bare Co(0001) slab, F atom (bonded to W, and to Co of the surface; F-W 1.99 Å, F-surface Co 2.09 Å; one of 2 alike) of intact adsorbed WF6, adsorbed at an areal density of 1.19/nm² by r²SCAN+rVV10 (remark: partly dissociated, with a bond stretched by over 18%) => height relative to the topmost heavy atom of the surface before adsorption 2.1 Å
clean m-ZrO2(-111), O atom (in C12H10Co2O6; bonded to C, and to Zr of the surface; O-C 1.24 Å, O-surface Zr 2.22 Å) of reacted dicobalt hexacarbonyl tert-butylacetylene (rearranged), adsorbed at an areal density of 0.75/nm² by r²SCAN+rVV10 (remark: other products may be lower) => height relative to the topmost heavy atom of the surface before adsorption 1.1 Å
hydroxylated (-111) surface of monoclinic HfO2 with 2.3 terminal and 2.3 bridging OH groups per nm², Cl atom (bonded to Nb, and to Hf of the surface; Cl-Nb 2.58 Å, Cl-surface Hf 2.81 Å) of intact adsorbed NbCl5, adsorbed at an areal density of 0.76/nm² by r²SCAN+rVV10 (remark: a bond of the surface opens) => height relative to the topmost heavy atom of the surface before adsorption 0.7 Å
α-cristobalite SiO2(101) surface with 2.4 OSi(CH3)3 and 2.4 OH groups per nm², Cl atom (bonded to Sn; Cl-Sn 2.33 Å; one of 3 alike) of intact adsorbed SnCl4, adsorbed at an areal density of 0.61/nm² by r²SCAN+rVV10 (remark: one of several forms of this termination) => height relative to the topmost heavy atom of the surface before adsorption -1.1 Å